First-principles data

When a (111) film of TiAl3 (about 9 Å thick) is calculated with HSE06, the calculated band gap is 0.00 eV.
When a film with its surfaces parallel to the (010) planes of Li2TlCl3 (ca. 8 Å thick, in the ordered crystal's own setting, outermost Tl sites occupied by Rb) is calculated with LDA, the calculated band gap is 3.98 eV.
When NiSn [P6/mmm] is calculated with vdW-DF3-opt2, the calculated band gap is 0.00 eV.
We ran HSE06 on Pb4SeTe3 [Cmmm] and found that its calculated band gap is 0.91 eV.
When titanium(II) selenide (TiSe) [Pnma] is calculated with LDA, the calculated band gap is 0.00 eV.
When a (110)-oriented surface of PdAgZn2 [Fm-3m] (thickness t = 4.3 Å) is calculated with HSE06, the calculated band gap is 0.00 eV.
We ran HISS on a (11-20)-oriented surface of Ca2H3Br [P-3m1] (thickness t = 11.6 Å) and found that its calculated band gap is 3.19 eV.
We ran HSE12 on a (110)-oriented surface of HgZn2S3 [Cmc21] (thickness t = 7.6 Å) and found that its calculated band gap is 3.15 eV.
We ran sX-LDA on a (100)-oriented surface of distrontium cerium oxide (Sr2CeO4) [Pbam] (thickness t = 6.1 Å) and found that its calculated band gap is 2.85 eV.
We ran r²SCAN on a (100)-oriented surface of Ta3Mo5 [I4/mmm] (thickness t = 9.0 Å) and found that its calculated band gap is 0.00 eV.
When a (100) film of YNiSiN (about 7 Å thick (on the ordered crystal's own axes), with Co for the outermost Ni) is calculated with LDA, the calculated band gap is 0.00 eV.
We ran HSE06 on a (001)-oriented surface of GeSi2 [Pmna] (H-passivated thin film, t = 5.5 Å) and found that its calculated band gap is 2.65 eV.
When a (100)-oriented surface of TaSn2 [Fddd] (thickness t = 8.4 Å) is calculated with optPBE-vdW, the calculated band gap is 0.00 eV.
When a (100)-oriented surface of Cd3Zn2S3Se2 [Imm2] (thickness t = 8.1 Å) is calculated with HISS, the calculated band gap is 2.89 eV.
We ran optB86b-vdW on a (11-20)-oriented surface of PdCo2NiGe2 [P3m1] (thickness t = 6.0 Å) and found that its calculated band gap is 0.00 eV.
We ran PBEsol+D3 on Cs2GaH4Cl [P4/mmm] and found that its calculated band gap is 0.88 eV.
We ran HISS on a film with its surfaces parallel to the (001) planes of YFe4Sn6 (ca. 9 Å thick, in the ordered crystal's own setting, outermost Sn sites occupied by Pb) and found that its calculated band gap is 0.00 eV.
When the (100) surface of MgCd2Hg2Se5 [I-4m2] (6.5 Å film) is calculated with HSE06, the calculated band gap is 1.84 eV.
When the (100) surface of Zn2Ga2Al3 [C2/m] (11.4 Å film) is calculated with HSE06, the calculated band gap is 0.00 eV.
When Ga5Al2N5AsP [Cm] is calculated with r²SCAN, the calculated band gap is 0.00 eV.
When a (11-20)-oriented surface of PbAl2ZrO6 [P-3m1] (thickness t = 3.4 Å) is calculated with HSE06, the calculated band gap is 3.75 eV.
We ran HSE06 on CaMg5P4 [P-3m1] and found that its calculated band gap is 1.95 eV.
We ran HSE06 on NaLi2Au3C6 [R32] and found that its calculated band gap is 2.19 eV.
When Pd5Sn [Cmme] is calculated with r²SCAN, the calculated band gap is 0.00 eV.
We ran PBEsol on a (101)-oriented surface of η-trimanganese dinitride [I4/mmm] (thickness t = 8.2 Å) (remark: not the ground state; doubtful) and found that its calculated band gap is 0.00 eV.
When the (100) surface of NdSF [P4/nmm] (3.9 Å film) is calculated with HSE06, the calculated band gap is 3.81 eV. When bulk NdSF (tetragonal, PbFCl type, P4/nmm) is measured, the optical gap is 2.6 eV (diffuse reflectance).
We ran HSE03 on a (001)-oriented surface of TiMoSi4 [C2/m] (thickness t = 14.1 Å) and found that its calculated band gap is 0.00 eV.
We ran HSE06 on SrInAlGe2 [P3m1] and found that its calculated band gap is 0.00 eV.
When LaCuNiGe2 [P4/nmm] is calculated with HSE06, the calculated band gap is 0.00 eV.
We ran r2SCAN+D3(BJ)-ATM+SOC on Ba2AuP [Fm-3m] and found that its calculated band gap is 0.84 eV.
When a (001)-oriented surface of lithium superoxide (LiO2) [Pa-3] (thickness t = 7.2 Å) is calculated with r²SCAN, the calculated band gap is 0.00 eV.
We ran r2SCAN+D3(BJ) on a (100)-oriented surface of Ta4AlGe [I422] (thickness t = 9.4 Å) and found that its calculated band gap is 0.00 eV.